{"compound": "Co6Al5Ga3", "space_group": "Pm", "method": "DFT-r2SCAN", "average distance between Ga and its 11 nearest neighbours [angstrom]": 2.613, "average distance between Al and its 11 nearest neighbours [angstrom]": 2.597}
{"compound": "Rh4Al3GaGe2", "space_group": "Cm, No. 8", "method": "DFT-r2SCAN", "average distance between Ga and its 11 nearest neighbours [angstrom]": 2.788, "average distance between Al and its 11 nearest neighbours [angstrom]": 2.770}
{"compound": "ordered Co3Al3.5Ga0.5", "space_group": "Pm, No. 6", "method": "DFT-r2SCAN", "average distance between Ga and its 11 nearest neighbours [angstrom]": 2.635, "average distance between Al and its 11 nearest neighbours [angstrom]": 2.599}
{"compound": "Sc8In2AlGa", "space_group": "Imm2, No. 44", "method": "DFT-r2SCAN", "average distance between Ga and its 11 nearest neighbours [angstrom]": 3.106}